Computed values

HSE06 gives a neutral N interstitial in Pt3Ag4 (space group R3) (28-atom cell) an average DOS within approximately ±0.4 eV of the Fermi level of 0.323 states/eV per atom.
PBEsol predicts that the (100) surface of Ag8Cu (space group P-1, #2) (9.4 Å thick film) has an average DOS within approximately ±0.2 eV of the Fermi level of 0.271 states/eV per atom.